DFT results

interstitial molecular O2 in low-density amorphous InGaZnO4 (ρ = 5.53 g/cm³) / r2SCAN (remark: a learned potential made the glass; not checked against measurements, and a related check on crystals missed) / SD of ε(0/-2) over sites next to voids 0.24 eV / SD of ε(0/-1) over sites next to voids 0.33 eV / SD of ε(-1/-2) over sites next to voids 0.25 eV
first intermediate in the aqueous cleavage of the Ge-O bond of GeF3-OSiH3 (a cluster model of SiGe's oxide) by H3PO4, 3 further explicit waters, etchant at 1 mol/L, associative path; at this point: adduct / B3LYP-D4/C-PCM / r(Ge–O_leaving) 1.762 angstrom